Compound	Space group	Case	Functional	Result
GaN	No. 186	Ge substituting for Ga at an a-type threading edge dislocation (TED), Burgers vector 1/3⟨11-20⟩, line along [0001], glide plane (1-100), core structure: 8 ring, one defect per 10.4 Å of line	r²SCAN	Ge nearest-neighbour distance at the dislocation core (q = +1) 1.79 angstrom; Löwdin charge on Ge at the dislocation core in charge state +1 1.27 e; distance of the lowest-energy site from the dislocation core centre, charge state +1 2.0 angstrom; Voronoi excess volume, before segregation, of its most favourable core site at charge +1 -8.3 %
C	Fd-3m	Ge on C's site at the 90° Shockley partial, Burgers vector 1/6⟨112⟩, line along ⟨110⟩, glide plane (111), core structure: glide set, with the double-period reconstruction, one defect per 10.1 Å of line	r²SCAN	shortest interatomic distance from Ge in the bulk crystal (charge state 0) 1.77 angstrom; Löwdin charge of Ge in the bulk, charge state 0 1.05 e; defect-induced volume change upon relaxation in the bulk, charge 0 11.0 Å^3